- an O vacancy with added 2 H near the interface of amorphous HfO2 on amorphous InGa3Zn2O8, 0.7 Å into the amorphous InGa3Zn2O8 from interface 1: HSE (remark: one site in one model; a metastable level; the passivant doesn't stay bonded at the defect; this method missed its lab check) thermodynamic transition level ε(+3/+2) relative to the valence band maximum of amorphous InGa3Zn2O8 1.44 eV